Computed values

crystal & symmetry & theory & remark & energy of mixing from Pt5Ag4 and Cu5Ag4 in the I4/mmm structure [meV/atom] \\
\hline
Cu$_4$PtAg$_4$ & I4/mmm & MACE-MPA-0 (machine-learned potential) & doubtful: the cell and its end members may not have kept one structure & -36.84 \\